Crystal	Symmetry	Case	Theory	Remark	Result
a-In–Ga–Zn–O with cation ratio In:Ga:Zn = 1:3:2	-	O atom (of a hydroxyl; neighbours Ga at 1.84 Å (which has 4 O), In at 2.17 Å (6 O); H at 0.997 Å; 1.0 Å from the defect) at interstitial H (charge +1; as a hydroxyl; nearest metals Zn at 2.4 Å, Ga at 2.4 Å, In at 2.7 Å, Zn at 3.1 Å and In at 3.1 Å)	r²SCAN	such values missed their lab check; a learned potential made the glass; the sign means little, as η is near 1	nuclear quadrupole coupling constant C_Q of ¹⁷O -4.54 MHz; quadrupolar asymmetry parameter ηQ 0.87
substitutional N on the O site in amorphous In-Ga-O (In:Ga = 1:5)	-	Ga–O bond distances of 1.80, 1.85 and 1.95 Å at this oxygen site before the defect is introduced	DD-PBE0	a learned potential made the glass; not checked against measurements, and a related check on crystals missed; one site in one model	Ec − ε(+/-) 1.91 eV; ε(+/-) − Ev 2.47 eV
reaction Si(SiH3)2F-SiH3 + OH⁻ (Si-Si cleavage, aqueous, Si cluster model)	-	3 extra explicit H2O, [etchant] = 1 M, associative pathway	LC-ωPBE-D3(BJ)/SMD//B3LYP-D4	this method missed its lab check; in ωB97M-V/SMD it lies below a neighboring minimum, so is no barrier from that side	ΔG at 25 °C from the separated reactants to the first transition state (Si–O bond formation with hydrogen transfer) 19.3 kJ/mol
a-In–Ga–Zn–O with cation ratio In:Ga:Zn = 5:1:6	-	In atom (neighbours O at 2.12, 2.15, 2.17 and 2.26 Å; H at 1.85 Å; nearest metal Zn at 3.14 Å; 1.85 Å from the defect) at an O vacancy holding two H (charge 0; as two H on metals; the missing O was bonded to 1 In, 1 Ga and 1 Zn; nearest metals Zn at 1.9 Å, Ga at 1.9 Å, In at 2.3 Å, Zn at 3.4 Å and Zn at 3.5 Å)	r²SCAN ΔSCF	not checked against measurements; a learned potential made the glass	XPS chemical shift ΔEb of the In 3d level relative to its mean in the defect-free film 0.11 eV
cubic Al	Fm-3m, #225	Zn on Al's site at the top of the slip by 1/6[11-2] on (111)	PBEsol on r²SCAN geometries	not checked against measurements	ΔE_seg (site adjacent to the fault plane, nearest position, negative = segregation favored) -0.008 eV
a-In-Ga-Zn-O (In:Ga:Zn = 2:2:1) containing an H_i defect	-	realization no. 6 of the 168-atom cell, electron chemical potential at the CBM, atomic reference ½H2	HSE06 (relaxed in HSE06)	a learned potential made the glass; the activation energy is too high, to judge by measurements; corrected for the glass's own relaxation	sum of the lowest formation energy and the long-range migration barrier, charge +1 0.19 eV
AlN	P6_3mc, #186	ordered alloy with Y on 1 of 4 Al sites, wurtzite, charge-neutral Al3YN4 supercell, space group P3m1, Y occupying entire (0001) planes, uniaxial tension along [0001], other stress components relaxed	r²SCAN	-	separation of the yttrium–nitrogen neighbours most extended by the load at 0% applied tensile strain 2.356 Å; separation of the yttrium–nitrogen neighbours most extended by the load at 1% applied tensile strain 2.368 Å; separation of the yttrium–nitrogen neighbours most extended by the load at 2.5% applied tensile strain 2.390 Å; separation of the yttrium–nitrogen neighbours most extended by the load at 5% applied tensile strain 2.437 Å; separation of the yttrium–nitrogen neighbours most extended by the load at 7.5% applied tensile strain 2.498 Å; separation of the yttrium–nitrogen neighbours most extended by the load at 10% applied tensile strain 2.582 Å
rutile GeO2	-	Ge-site Hf, charge state 0	r²SCAN	-	average Bader charge of 6 O atoms 2.0 Å from the defect center -1.31 e; average Bader charge of 2 Ge atoms 2.9 Å from the defect center 2.60 e; average Bader charge of 4 O atoms 3.3 Å from the defect center -1.30 e; average Bader charge of 3 O atoms 3.5 Å from the defect center -1.29 e; average Bader charge of 2 O atoms 5.2 Å from the defect center -1.29 e
Ru(0001) with a terrace Cl coverage of 1.0 nm⁻²	-	etch step *RuO2 + *Cl → RuO2Cl(g) (the Ru is an adatom, and takes Cl from the terrace), simulation cell with a 1.01 nm² cross-section parallel to the surface	r²SCAN+rVV10	a structure isn't fully relaxed	ΔE_ZPE for the forward barrier, taken from the beginning of the path -0.03 eV
zincite (ZnO)	-	Zn-site Li adjacent to an O vacancy, ground-state configuration in each charge state	HSE06	not checked against measurements	lowest eigenvalue of the elastic dipole tensor in charge state -1, with the Fermi level at the VBM (positive for lattice expansion) -10.2 eV; elastic dipole P_mid (intermediate eigenvalue, positive for outward expansion of the crystal), charge -1, EF = VBM -9.7 eV; largest principal elastic dipole component, q = -1, Fermi level referenced to and set at the VBM (positive sign for lattice dilation) -5.7 eV
amorphous form of Ga2O3	-	Ga atom (bonded to 5 O; to 4 O without the defect; 3.18 Å from the defect) at an O vacancy holding one H (charge -1; as H on metal; the missing O was bonded to 4 Ga; nearest metals Ga at 1.9 Å, Ga at 2.1 Å, Ga at 2.2 Å, Ga at 2.3 Å and Ga at 3.2 Å)	LAK on r²SCAN geometries	such values missed their lab check; a learned potential made the glass; metals trap two of the electrons, and in HSE06 such forms are almost never as stable as charge +1	nuclear quadrupole coupling constant C_Q of ⁷¹Ga -18.0 MHz
Ti impurity replacing Hf at the 180° DW on (100) in the polar o-phase (Pca2_1) of Hf0.5Zr0.5O2	-	with the tetragonal pattern reversed and the polar layers in register, cations ordered in planes that alternate along c, charge 0, defect at (0, 0, 0) of the non-polar parent's cell, one defect per 51 Å² of wall, wall moving with oxygen crossing the cation plane	HSE06 on r²SCAN+rVV10 geometries	not checked against measurements; the wall slides freely from some places	overall DW propagation barrier across the defect site (easier direction) 0.255 eV; overall barrier to wall passage through the defect, higher-barrier direction 0.288 eV